Computed values

CaAl2Te4 [I422], (100) surface plane, film 12.0 angstroms in thickness by DFT (PBEsol) → calculated band gap 1.7 eV
MgAg2Cu [Fm-3m], (110) surface, 6.7 Å film by HSE12s → calculated band gap 0.0 eV